Q: What does PBEsol give for LuScV₂O₈ in I4̄ (remark: doubtful)?
A: The electron effective mass is 2.66 mₑ.

Task: estimate the r²SCAN result for an I_Se center in CdSe in Fm3̄m (substitution level 1/16).
Answer: energy of substitution 0.20 eV

Task: estimate the HSE12s result for a (11-20) film of RbCrVCl6 (about 9 Å thick, with I for the outermost Cl).
Answer: total magnetic moment per atom 0.67 μ_B/atom

Task: estimate the HSE03 result for Nb₂CuAl₃ in P6₃/mmc.
Answer: average DOS within approximately ±0.4 eV of the Fermi level 0.220 states/eV per atom

Q: What does r2SCAN+rVV10 give for a neutral Cu interstitial in MnS2 in Pm (24-atom cell, Mn-rich) (remark: doubtful: it includes the strain energy of another functional's geometry)?
A: The ΔE_f is -0.25 eV.

Task: estimate the r2SCAN+D3(BJ) result for Zr₃TaN₂ in Cmcm.
Answer: average DOS within approximately ±0.4 eV of the Fermi level 0.405 states/eV per atom

Q: What does PET-OMAD-S (machine-learned potential) give for Ti₄Ag₄Cu₄AlGa₃ in P4̄3m?
A: The arithmetic mean of the Voigt and Reuss shear moduli is 20.86 GPa, the Young's modulus E in the Hill approximation is 59.29 GPa, the Γ-point frequency of the computational cell's topmost phonon branch is 286.5 1/cm, the TiAgCuAl–TiAgCuGa mixing energy (F4̄3m endmembers as reference) is 0.021 meV per atom and the Poisson's ratio (Hill) is 0.421.

Task: estimate the PBEsol result for the (010) surface of Ni2CuAl4 in Amm2 (6.9 Å film).
Answer: work function Φ 4.23 eV

Q: What does PBEsol give for ErCuGe in P63mc?
A: The formation energy is -0.70 eV atom⁻¹.

Task: estimate the revPBE0 result for Cu4Si2TeSe5 in P1.
Answer: calculated VBM–CBM gap 1.99 eV

Task: estimate the r2SCAN+rVV10 result for the (10-10) surface of V2FePt6 in P-62m (12.7 Å film) (remark: not the ground state).
Answer: total magnetic moment per atom 0.62 μ_B/atom

Q: What does HSE06 give for a neutral V_Si center (site 4 of 4) in NbSi₄C₅ in P3m1 (70 atoms per supercell)?
A: The average DOS within approximately ±0.4 eV of the Fermi level is 0.234 states/eV per atom.